Calculated properties

Compound, Functional, Stretched Zr-C bond length in the TS geometry (bond breaking) [angstrom], "ν‡ (magnitude of the imaginary frequency, fixed slab) [cm-1]", Transition-state net Bader charge of the adsorbate [e], Zero-point vibrational energy correction to the forward reaction barrier [eV]
the reaction Zr(cyclo[CCHCHCHCH])* → Zr* + cyclo[CCHCHCHCH]* on Al-terminated D023-ZrAl3(110), rev-vdW-DF2, 3.70, 45, -1.03, -0.05
bond scission in Zr(CH3O)(CH3)* to give Zr(CH3O)* and CH3* on ZrSi2(021) with Si termination (axis convention c < a < b), rev-vdW-DF2, 3.20, 66, 0.31, 0.03